r²SCAN+SOC predicts that conduction-band electrons in ferroelectric SrBi2Ta2O9 has a highest power factor normalised by the relaxation time at 300 K of 6.5 ×10¹⁰ W/(m K² s), a highest power factor normalised by the relaxation time at 600 K of 16 ×10¹⁰ W/(m K² s) and a highest power factor normalised by the relaxation time at 900 K of 27 ×10¹⁰ W/(m K² s).
HSE06+SOC gives conduction-band electrons in Li2VO2(PO4) in Pna2_1 (remark: The electrons are so heavy that they may hop rather than move in bands, which the calculation assumes) a highest power factor normalised by the relaxation time at 300 K of 6.1 ×10¹⁰ W/(m K² s), a highest power factor normalised by the relaxation time at 600 K of 6.1 ×10¹⁰ W/(m K² s) and a highest power factor normalised by the relaxation time at 900 K of 5.5 ×10¹⁰ W/(m K² s).
r²SCAN+SOC predicts that conduction-band electrons in SrCaS6 in C2 has a maximum power factor divided by relaxation time at 300 K with a Seebeck coefficient magnitude of at least 100 μV/K of 8.3 ×10¹⁰ W/(m K² s).
r²SCAN+SOC predicts that conduction-band electrons in DySe2 in P4/nmm (remark: The undoped crystal's own electrons and holes change the coefficient by 10 μV/K or more up to 10²¹ per cm³ at 300 K, up to 10²¹ at 600 K and up to 10²¹ at 900 K, and the second set's often at heavier doping and lower temperature too. Those values, of which some even have their sign reversed, hang on the overlap, and on giving electrons and holes the same relaxation time. r2SCAN can close a real gap) has a highest power factor normalised by the relaxation time at 300 K of 0.0071 ×10¹⁰ W/(m K² s).
HSE06+SOC gives holes in CdAl4Sb4S in R3m a highest power factor normalised by the relaxation time at 300 K of 3.3 ×10¹⁰ W/(m K² s), a highest power factor normalised by the relaxation time at 600 K of 9.3 ×10¹⁰ W/(m K² s) and a highest power factor normalised by the relaxation time at 900 K of 17 ×10¹⁰ W/(m K² s).
HSE06+SOC predicts that free holes in Al11O15N in P1 has a highest power factor normalised by the relaxation time at 300 K of 12 ×10¹⁰ W/(m K² s), a highest power factor normalised by the relaxation time at 600 K of 13 ×10¹⁰ W/(m K² s) and a highest power factor normalised by the relaxation time at 900 K of 14 ×10¹⁰ W/(m K² s).
HSE06+SOC predicts that free holes in BaSi2P2 in P4_2mc has a maximum power factor divided by relaxation time at 900 K with a Seebeck coefficient magnitude of at least 100 μV/K of 11 ×10¹⁰ W/(m K² s).
HSE06+SOC predicts that free holes in majindeite (Mg2Mo3O8) (remark: The holes are so heavy that they may hop rather than move in bands, which the calculation assumes) has a highest power factor normalised by the relaxation time at 300 K of 19 ×10¹⁰ W/(m K² s), a highest power factor normalised by the relaxation time at 600 K of 23 ×10¹⁰ W/(m K² s) and a highest power factor normalised by the relaxation time at 900 K of 25 ×10¹⁰ W/(m K² s).
HSE06+SOC predicts that free holes in Mg5TeSe4 in I-4m2 has a highest power factor normalised by the relaxation time at 300 K of 24 ×10¹⁰ W/(m K² s), a highest power factor normalised by the relaxation time at 600 K of 39 ×10¹⁰ W/(m K² s) and a highest power factor normalised by the relaxation time at 900 K of 46 ×10¹⁰ W/(m K² s).
r²SCAN+SOC predicts that conduction-band electrons in HgCd2Se2S in Cmc2_1 (remark: The undoped crystal's own electrons and holes change the coefficient by 10 μV/K or more up to 10¹⁸ per cm³ at 900 K, and the second set's often at heavier doping and lower temperature too. Those values hang on the gap, and on giving electrons and holes the same relaxation time. r2SCAN usually makes a gap too narrow. HSE06 gives these bands a gap of 1.11 eV) has a highest power factor normalised by the relaxation time at 300 K of 1.1 ×10¹⁰ W/(m K² s), a highest power factor normalised by the relaxation time at 600 K of 2.9 ×10¹⁰ W/(m K² s) and a highest power factor normalised by the relaxation time at 900 K of 5.4 ×10¹⁰ W/(m K² s).
HSE06+SOC predicts that holes in Hg(NH2)Cl in Pmma has a highest power factor normalised by the relaxation time at 300 K of 14 ×10¹⁰ W/(m K² s), a highest power factor normalised by the relaxation time at 600 K of 32 ×10¹⁰ W/(m K² s) and a highest power factor normalised by the relaxation time at 900 K of 48 ×10¹⁰ W/(m K² s).
HSE06+SOC predicts that holes in LaSb3O9 in Cmcm has a highest power factor normalised by the relaxation time at 300 K of 9.2 ×10¹⁰ W/(m K² s), a highest power factor normalised by the relaxation time at 600 K of 16 ×10¹⁰ W/(m K² s) and a highest power factor normalised by the relaxation time at 900 K of 21 ×10¹⁰ W/(m K² s).